Crystal & Space group & Case & Method & Remark & Formation enthalpy [eV atom⁻¹] \\
\hline
rhombohedral ordered Mg$_{0.2}$Zn$_{0.8}$S$_{0.6}$Se$_{0.4}$ & R3m & - & MACE-MPA-0 (machine-learned potential) & - & -0.89 \\
cubic La$_{3}$Li$_{3}$Sb$_{4}$ & I$\bar{4}$3d & - & DFT (PBEsol) & - & -0.90 \\
tetragonal PbSi$_{3}$C$_{2}$Ge$_{2}$ & P$\bar{4}$m2 & - & hybrid DFT (HSE06) & doubtful: it includes the strain energy of another functional's geometry & 0.14 \\
In6N3As2Sb & Cm & - & SOGGA & doubtful: it includes the strain energy of another functional's geometry & 0.11 \\
rhombohedral Y$_{4}$Ti$_{3}$O$_{12}$ & R$\bar{3}$ & - & DFT (r2SCAN) & - & -3.69 \\
monoclinic Li$_{3}$Cu$_{7}$ & C2/m & - & DFT (PBEsol) & - & -0.01 \\
tetragonal LiCdPS$_{4}$ & I$\bar{4}$ & - & hybrid DFT (HSE06) & - & -0.72 \\
rhombohedral La$_{2}$Co$_{2}$Ge & R$\bar{3}$m & - & rev-vdW-DF2 & doubtful: it includes the strain energy of another functional's geometry & -0.31 \\
tetragonal ordered ReAl$_{0.5}$Ga$_{0.5}$Si & I$\bar{4}$m2 & - & PET-OMAD-S (machine-learned potential) & - & -0.44 \\
AlRhCu2Ni2 & Imm2 & - & PET-OMat-S (machine-learned potential) & - & -0.10 \\
orthorhombic Fe$_{5}$Ir & Amm2 & - & SevenNet-0 (machine-learned potential) & doubtful: it relaxed to a cell whose proportions differ from the given one's by over 8% & -0.06 \\
Zr3TiSb2As2 & P-3m1 & P3m1 order with 5% unlike pairs & MS0 & doubtful: it includes the strain energy of another functional's geometry & -0.99 \\